- Ge3 Mo2 Si3 Ti1 in C2, +1.2% uniaxial strain along [010]: r²SCAN a-axis length 4.776 Å, cell parameter along the b axis 8.336 Å, unit-cell edge length c 6.551 Å, ρ$_{calc}$ 6.901 g cm⁻³, average distance from each atom to its closest neighbor 2.562 Å, shortest Si nearest-neighbour distance 2.552 Å
- W2TiMoTe8 in P3m1: r2SCAN+rVV10 a-axis length 3.592 Å, unit-cell edge length c 28.30 Å, ρ$_{calc}$ 8.048 g cm⁻³, average distance from each atom to its closest neighbor 2.739 Å
- Cl1 Cr1 S1 in P3m1: rev-vdW-DF2 a-axis length 3.409 Å, unit-cell edge length c 5.757 Å, ρ$_{calc}$ 3.426 g cm⁻³, average distance from each atom to its closest neighbor 2.372 Å, shortest Cr nearest-neighbour distance 2.321 Å, longest Cr bond length in the first coordination shell 2.472 Å
- NbRuIrCu in Pmmm, +2.4% biaxial strain in the (001) plane: r²SCAN a-axis length 3.704 Å, cell parameter along the b axis 4.017 Å, unit-cell edge length c 3.905 Å, ρ$_{calc}$ 12.85 g cm⁻³, average distance from each atom to its closest neighbor 2.691 Å, shortest Nb nearest-neighbour distance 2.691 Å